DFT results

When the thallium cadmium chloride Tl<sub>2</sub>CdCl<sub>8</sub> (C2/m) is calculated with the study of doping limits (r2SCAN+rVV10, against HSE06's band edges), the n-type doping limit below the CBM is 0.46 eV and the p-type doping limit above the VBM is 1.16 eV.
When GaCuSeS (I2<sub>1</sub>2<sub>1</sub>2<sub>1</sub>) is calculated with the study of doping limits (r2SCAN, against HSE06's band edges), the n-type doping limit below the CBM is 0.59 eV and the p-type doping limit above the VBM is -0.26 eV.
When SmAg3Se3 (R-3) is calculated with the study of doping limits (r2SCAN, against HSE06's band edges), the n-type doping limit below the CBM is 0.54 eV and the p-type doping limit above the VBM is 0.31 eV.
When SnCdCu<sub>2</sub>TeSe<sub>3</sub> (Cm) is calculated with the study of doping limits (r2SCAN+rVV10, against HSE06's band edges), the n-type doping limit below the CBM is 0.099 eV and the p-type doping limit above the VBM is 0.01 eV.
We ran the study of doping limits (r2SCAN, against HSE06's band edges) on zinc antimonate (P4<sub>2</sub>/mnm) and found that its n-type doping limit below the CBM is -1.44 eV and its p-type doping limit above the VBM is 1.56 eV.
We ran the study of doping limits (r2SCAN+rVV10, against HSE06's band edges) on the cadmium zinc sulfide Cd<sub>4</sub>ZnS<sub>5</sub> (R3m) and found that its n-type doping limit below the CBM is -0.48 eV and its p-type doping limit above the VBM is -0.06 eV.
We ran the study of doping limits (r2SCAN, against HSE06's band edges) on K<sub>3</sub>SbSeS<sub>3</sub> (R3c) and found that its n-type doping limit below the CBM is 0.588 eV.
When GaAg<sub>2</sub>BO<sub>4</sub> (I-4) is calculated with the study of doping limits (r2SCAN, against HSE06's band edges), the n-type doping limit below the CBM is 0.53 eV and the p-type doping limit above the VBM is 0.08 eV.